Simulation summary

formula  symmetry  system  method  result  experiment
Cr4AlSnC2  P-6m2  -2.4% biaxial strain in the (0001) plane  PBEsol  magnetization M 0.08 μ_B/atom  -
Fe13Mn3  #123  +1.5% biaxial strain in the (001) plane  PBEsol  V/N 10.9 Å3/atom  -
YInGa2O6  #164  -  LDA  electron band mass 0.29 m_e  -
Co3PtGeSi3  #6  -  MACE-MPA-0 (machine-learned potential)  V/N 13.0 Å3/atom  -
t-Te  -  at 2 GPa  r2SCAN+rVV10+SOC  lowest zone-center optical phonon frequency (negative if imaginary) 87.64 cm^-1  -
rock-salt TiN  Fm-3m  +2% biaxial strain in the (001) plane  LDA  density of states within about 0.2 eV of the Fermi energy 0.410 states/eV per atom; mean Fermi speed 7.205 10⁵ m/s; total energy per atom referenced to zero strain 15.82 meV/atom; half-trace of the in-plane stress tensor (compression negative) 13.30 GPa  -
2H-SnS2  -  -  PBE+D3(BJ)  mass density 4.486 g/cm³; average nearest-neighbor distance 2.585 Å; unit cell dimension a 3.671 Å; cell parameter along the c axis 5.797 Å; shortest interatomic distance involving Sn 2.585 Å  density = 4.5 g/cm³ (berndtite, synthetic), a = 3.649, c = 5.902 Å (single crystal, grown by chlorine vapor transport, 730-680 C, X-ray diffraction)
AgLi3H8N4  I-4  -3% biaxial strain in the (001) plane  PBEsol  electron band mass 0.52 m_e  -